First-principles data

With DFT-PBE, we obtain for cubic F₆HfZn (Fm3̄m) a V/N of 16.8 A^3/atom.